DFT results

At the HSE06 with spin–orbit coupling level, hole carriers in layered perovskite F4K2Mg (remark: The holes are so heavy that they may hop rather than move in bands, which the calculation assumes) shows a Seebeck coefficient S at T = 900 K and doping concentration 1e+18 cm⁻³ of 948 μV/K, a Seebeck coefficient S at T = 900 K and doping concentration 1e+19 cm⁻³ of 750 μV/K, a Seebeck coefficient S at T = 900 K and doping concentration 1e+20 cm⁻³ of 552 μV/K and a Seebeck coefficient S at T = 900 K and doping concentration 1e+21 cm⁻³ of 356 μV/K.
According to HSE06 with spin–orbit coupling, hole carriers in AgAuGa2Te4 in I-4, #82 has a Seebeck coefficient S at T = 900 K and doping concentration 1e+18 cm⁻³ of 318 μV/K, a Seebeck coefficient S at T = 900 K and doping concentration 1e+19 cm⁻³ of 377 μV/K, a Seebeck coefficient S at T = 900 K and doping concentration 1e+20 cm⁻³ of 204 μV/K and a Seebeck coefficient S at T = 900 K and doping concentration 1e+21 cm⁻³ of 84 μV/K.
At the HSE06 with spin–orbit coupling level, holes in Ga4TiO8 in C2/m (remark: The holes are so heavy that they may hop rather than move in bands, which the calculation assumes) shows a Seebeck coefficient S at T = 900 K and doping concentration 1e+18 cm⁻³ of 872 μV/K, a Seebeck coefficient S at T = 900 K and doping concentration 1e+19 cm⁻³ of 674 μV/K, a Seebeck coefficient S at T = 900 K and doping concentration 1e+20 cm⁻³ of 476 μV/K and a Seebeck coefficient S at T = 900 K and doping concentration 1e+21 cm⁻³ of 281 μV/K.
At the r2SCAN with spin–orbit coupling level, CB electrons in Rb2Se2Te in Cmc21, #36 (remark: The undoped crystal's own electrons and holes change the coefficient by 10 μV/K or more up to 10¹⁸ per cm³ at 900 K, and the second set's often at heavier doping and lower temperature too. Those values hang on the gap, and on giving electrons and holes the same relaxation time. r2SCAN usually makes a gap too narrow. HSE06 gives these bands a gap of 1.41 eV) shows a Seebeck coefficient S at T = 900 K and doping concentration 1e+18 cm⁻³ of -546 μV/K, a Seebeck coefficient S at T = 900 K and doping concentration 1e+19 cm⁻³ of -433 μV/K, a Seebeck coefficient S at T = 900 K and doping concentration 1e+20 cm⁻³ of -238 μV/K and a Seebeck coefficient S at T = 900 K and doping concentration 1e+21 cm⁻³ of -86 μV/K.